We ran HSE06 on Ag5Ti2F13 in C2/m (+1% biaxial strain in the (001) plane) and found that its theoretical lowest direct band-gap energy E$_{dir}$ is 3.632 eV.
When FeCo$_3$ in P$\bar{3}$m1 (ordering with P$\bar{3}$m1 symmetry, 25% of pairs unlike) is calculated with r2SCAN, the density of electronic states g(E) within roughly 0.4 eV on either side of the Fermi level is 0.820 states/eV per atom, the spin polarization P close to the Fermi level is -68.83 % and the highest spin moment of any atom is 2.779 Bohr magnetons.
When Sr2HfTiO6 in Amm2 (+2% biaxial strain in the (001) plane, other dimensions held) is calculated with LDA, the hole effective mass (harmonic mean over directions) is 1.605 m_e.
When AgAuMn$_2$As$_2$ in P$\bar{4}$m2 is calculated with PBEsol, the net spin moment is 1.16 μ_B/atom.